- C16H22N10O10 [P-1]: r2SCAN+rVV10 hole effective mass along the a axis 20 m_e
- CoRhPt2 [Cmmm]: r²SCAN DOS at EF with SOC 0.82 per eV per atom, cohesive energy including spin-orbit coupling 5.15 eV per atom
- Zn4Pd5Nb [P4/mmm]: r²SCAN (remark: metallic, and in good metals electrons carry most of the heat) Pugh's ductility index (B/G) 2.61, longitudinal acoustic velocity 5.00 km/s, transverse sound velocity 2.52 km/s, average elastic wave velocity vm 2.83 km/s, TD 346 K, amorphous limit of the lattice thermal conductivity 0.95 W m⁻¹ K⁻¹
- Ru5Zr4Mg [P4/mmm]: r²SCAN E_form -0.59 eV per atom